We ran GGA-PBE on In2AsSb (C222) (-1% uniaxial strain along [100]) and found that its DOS near EF (about ±0.2 eV) is 0.418 states/eV per atom, its E_strain is 0.591 meV atom⁻¹ and its uniaxial normal stress (compression negative) is -0.574 GPa.
When NbZrO4 (niobium zirconium oxide) (No. 125) is calculated with WC (remark: doubtful), the DOS near EF (about ±0.4 eV) is 0.588 states/eV per atom.